VS2N3Br2 in P-1
functional: HSE06+D3(BJ)
calculated maximum gap around the Fermi energy: 1.582 eV
calculated HOMO-LUMO gap: 1.582 eV

ScCuOS in R-3m, N substituting for O, 1 in 8
functional: hybrid DFT (HSE06)
calculated maximum gap around the Fermi energy: 2.079 eV
calculated HOMO-LUMO gap: 0.000 eV